[scalar-relativistic ωB97M-V] pair of neutral P and Pb atoms in vacuum, spin-polarized (unrestricted), lowest state found (remark: unlike r2SCAN's): number of excess majority-spin electrons at a distance of 0.3 Å = 1, number of excess majority-spin electrons at a distance of 0.45 Å = 1, number of excess majority-spin electrons at a distance of 0.5 Å = 1